Computed values

SnSiGe2 [R3m]; rSCAN (remark: doubtful: it includes the strain energy of another functional's geometry); energy measured from that of the P3m1 ordering with an unlike-pair fraction of 17%: 0.886 meV atom⁻¹
Ga₂AlN₃ [P6₃mc]; GGA-PBE; energy measured from that of the P3m1 ordering with an unlike-pair fraction of 17%: 0.866 meV atom⁻¹
ordered Mg₀.₅Zn₀.₅O [P3m1], P3m1 order with 33% unlike pairs; r²SCAN; energy measured from that of the P3m1 ordering with an unlike-pair fraction of 17%: -1.681 meV atom⁻¹
ordered Ga₀.₅Al₀.₅N [P3m1], P3m1 order with 33% unlike pairs; PET-OMAD-S+D3(BJ) (machine-learned potential); energy measured from that of the P3m1 ordering with an unlike-pair fraction of 17%: 0.512 meV atom⁻¹
Ga₂AlSb₃ [P3m1], P3m1 order with 33% unlike pairs; r²SCANh (remark: doubtful: it includes the strain energy of another functional's geometry); energy measured from that of the P3m1 ordering with an unlike-pair fraction of 17%: 1.480 meV atom⁻¹
GaAl₂N₃ [P6₃mc]; PET-OMat-S (machine-learned potential); energy measured from that of the P3m1 ordering with an unlike-pair fraction of 17%: 0.370 meV atom⁻¹